DFT results

AlGa2AsTe3 (Cc, monoclinic) / HSE06 / E_form -0.47 eV/atom
PdFe2 (Fd-3m, cubic) / r²SCAN / E_form -0.01 eV/atom
Mo15CrCa8O32 (C2/m, monoclinic) / r²SCAN+U / E_form -2.37 eV/atom
LiNb8O10 (I41/amd) / r²SCAN / E_form -2.30 eV/atom